Computed values

With CCSD(T) with measured sublimation enthalpies, we obtain for the reaction Ru(EtCp)2(g) + 5 CH3CH2OH(g) → Ru(s) + 5 CH3CHO(g) + 7 C2H4(g) a reaction enthalpy at 298 K of 6.39 eV. With CCSD(T) with measured sublimation enthalpies and rev-vdW-DF2's formation energy of the solid, we obtain for the reaction TiCpCl3(g) + 5/2 [AlI3]2(g) + 15/2 H2(g) → Al3Ti(s) + AlCp(g) + AlCl3(g) + 15 HI(g) a reaction enthalpy at 298 K of 17.42 eV. Calculations on the reaction Sc(Me-amd)Cp2(g) + Al(N(CH3)2)3(g) → ScAl(s) + 3 CH3NCH2(g) + 6 C2H2(g) + 2 HCN(g) + 4 H2(g) (Me-amd: N,N'-dimethylacetamidinate) with ωB97M-V with measured sublimation enthalpies and rev-vdW-DF2's formation energy of the solid (remark: this method missed its lab check) yield a reaction enthalpy at 298 K of 22.37 eV. Calculations on the reaction Ir(C2H4)2Cp(g) + 1/4 CH3OH(g) → Ir(s) + CpH(g) + 2 C2H4(g) + 1/4 CO(g) with ωB97M-V with measured sublimation enthalpies (remark: this method missed its lab check) yield a reaction enthalpy at 298 K of 0.32 eV. With CCSD(T) with measured sublimation enthalpies and rev-vdW-DF2's formation energy of the solid, we obtain for the reaction Nb(N(CH3)2)5(g) + Si2Cl6(g) + 1/2 H2(g) → NbSi2(s) + 5 HCN(g) + 5 CH4(g) + 6 HCl(g) a reaction enthalpy at 298 K of 6.61 eV. Calculations on the reaction TaI5(g) + 13/4 SiH2I2(g) → TaSi2(s) + 5/4 SiI4(g) + 13/2 HI(g) with ωB97M-V with measured sublimation enthalpies and rev-vdW-DF2's formation energy of the solid (remark: this method missed its lab check) yield a reaction enthalpy at 298 K of 1.60 eV. Calculations on the reaction Ni(acac)2(g) + 2 SiH2I2(g) → NiSi2(s) + 3 C2H2(g) + 4 CO(g) + 4 H2(g) + 4 HI(g) (acac: acetylacetonate) with ωB97M(2) with measured sublimation enthalpies and rev-vdW-DF2's formation energy of the solid (remark: the same calculation in ωB97M-V missed its lab check) yield a reaction enthalpy at 298 K of 12.10 eV. Calculations on the reaction 3 IrCp(CO)2(g) + 5/2 SiH2Cl2(g) → Ir3Si(s) + 3 CpH(g) + 3/2 SiCl2(g) + 6 CO(g) + 2 HCl(g) with CCSD(T) with measured sublimation enthalpies and rev-vdW-DF2's formation energy of the solid yield a reaction enthalpy at 298 K of 5.04 eV. Calculations on the reaction 3 IrCl(CO)3(g) + 13 SiH2I2(g) → Ir3Si5(s) + 13/2 SiI4(g) + 3/2 SiCl2(g) + 9 CO(g) + 13 H2(g) with CCSD(T) with measured sublimation enthalpies and rev-vdW-DF2's formation energy of the solid yield a reaction enthalpy at 298 K of -2.22 eV. Calculations on the reaction 2 Ni(acac)2(g) + SiHCl3(g) + 15 H2(g) → Ni2Si(s) + 10 C2H4(g) + 3 HCl(g) + 8 H2O(g) (acac: acetylacetonate) with CCSD(T) with measured sublimation enthalpies and rev-vdW-DF2's formation energy of the solid yield a reaction enthalpy at 298 K of 1.12 eV. With ωB97M-V with measured sublimation enthalpies, we obtain for the reaction Rh(EtCp)(chd)(g) + 57/2 N2O(g) → Rh(s) + 13 CO2(g) + 6 H2(g) + 57/2 N2(g) + 5/2 H2O(g) (chd: 1,3-cyclohexadiene) (remark: this method missed its lab check) a reaction enthalpy at 298 K of -86.54 eV. Calculations on the reaction Sc(Me-amd)3(g) + 3/2 [AlH(CH3)2]2(g) → Al3Sc(s) + 3 CH3CHNCH3(g) + 3/2 C2H4(g) + 3 HCN(g) + 3 H2(g) + 3 CH4(g) (Me-amd: N,N'-dimethylacetamidinate) with ωB97M(2) with measured sublimation enthalpies and rev-vdW-DF2's formation energy of the solid (remark: the same calculation in ωB97M-V missed its lab check) yield a reaction enthalpy at 298 K of 7.81 eV. Calculations on the reaction Mo((CH3)3CN)2Cl2(g) → Mo(s) + 2 CH3C(CH2)CH3(g) + Cl2(g) + H2(g) + N2(g) with CCSD(T) with measured sublimation enthalpies yield a reaction enthalpy at 298 K of 3.42 eV. Calculations on the reaction Ti(N(CH3)2)3Cp(g) + 2 SiH2Cl2(g) → TiSi2(s) + CpH(g) + 3 CH3NCH2(g) + H2(g) + 4 HCl(g) with ωB97M-V with measured sublimation enthalpies and rev-vdW-DF2's formation energy of the solid (remark: this method missed its lab check) yield a reaction enthalpy at 298 K of 6.02 eV. With ωB97M-V with measured sublimation enthalpies and rev-vdW-DF2's formation energy of the solid, we obtain for the reaction Co(iPr-dad)2(g) + 2 SiH4(g) → CoSi2(s) + 2 CH3CN(g) + 6 C2H2(g) + 8 H2(g) + 2 NH3(g) (iPr-dad: 1,4-diisopropyl-1,4-diazabutadiene) (remark: this method missed its lab check) a reaction enthalpy at 298 K of 13.72 eV. With ωB97M(2) with measured sublimation enthalpies and rev-vdW-DF2's formation energy of the solid, we obtain for the reaction Ru(C6H6)(chd)(g) + 6 Al(C2H5)3(g) → RuAl6(s) + 2 C6H6(g) + 17/2 C2H4(g) + 19/2 C2H6(g) + 1/2 H2(g) (chd: 1,3-cyclohexadiene) (remark: the same calculation in ωB97M-V missed its lab check) a reaction enthalpy at 298 K of -1.90 eV. Calculations on the reaction 8 Al(CH3CH(CH2)CH3)3(g) + Ta(CH3)3Cl2(g) → Al3Ta(s) + 3 Al(CH3CH(CH2)CH3)2(CH3)(g) + 2 Al(CH3CH(CH2)CH3)2Cl(g) + 14 CH3C(CH2)CH3(g) + 7 H2(g) with CCSD(T) with measured sublimation enthalpies and rev-vdW-DF2's formation energy of the solid yield a reaction enthalpy at 298 K of 5.97 eV. Calculations on the reaction Ni(dmap)2(g) + 1/2 Si2H6(g) → NiSi(s) + 2 CH3N(CH3)CH2C(CH3)O(g) + 5/2 H2(g) (dmap: 1-dimethylamino-2-propoxide) with ωB97M-V with measured sublimation enthalpies and rev-vdW-DF2's formation energy of the solid (remark: this method missed its lab check) yield a reaction enthalpy at 298 K of -0.60 eV. With ωB97M(2) with measured sublimation enthalpies and rev-vdW-DF2's formation energy of the solid, we obtain for the deposition of RhSi(s) from RhH(PF3)4(g) and 1/3 Si3H8(g), releasing 4 PF3(g) and 11/6 H2(g) (remark: the same calculation in ωB97M-V missed its lab check) a reaction enthalpy at 298 K of 0.22 eV. With ωB97M-V with measured sublimation enthalpies and rev-vdW-DF2's formation energy of the solid, we obtain for the reaction Ni(acac)2(g) + 5 AlH3(N(CH3)3)(g) → NiAl3(s) + 2 AlH2(acac)(g) + 5 N(CH3)3(g) + 11/2 H2(g) (acac: acetylacetonate) (remark: this method missed its lab check) a reaction enthalpy at 298 K of -4.07 eV. With ωB97M(2) with measured sublimation enthalpies and rev-vdW-DF2's formation energy of the solid, we obtain for the reaction W(C6H6)2(g) + 2 SiH3N(CH3)2(g) → WSi2(s) + 2 CH3NCH2(g) + 6 C2H2(g) + 4 H2(g) (remark: the same calculation in ωB97M-V missed its lab check) a reaction enthalpy at 298 K of 12.67 eV. With ωB97M-V with measured sublimation enthalpies, we obtain for the reaction Ni(Me-amd)2(g) + 2 AlH(CH3)2(g) → Ni(s) + 2 Al(Me-amd)(CH3)2(g) + H2(g) (Me-amd: N,N'-dimethylacetamidinate) (remark: this method missed its lab check) a reaction enthalpy at 298 K of -5.20 eV. Calculations on the reaction MoCl4(g) + 2 Si2H6(g) → MoSi2(s) + 2 SiCl2(g) + 6 H2(g) with CCSD(T) with measured sublimation enthalpies and rev-vdW-DF2's formation energy of the solid yield a reaction enthalpy at 298 K of -2.99 eV. With CCSD(T) with measured sublimation enthalpies and rev-vdW-DF2's formation energy of the solid, we obtain for the reaction 2 TaI5(g) + 11 [Al(CH3)2Cl]2(g) → Ta2Al(s) + 10 Al(CH3)2I(g) + 11 Al(CH3)Cl2(g) + 13 CH3(g) a reaction enthalpy at 298 K of 32.66 eV.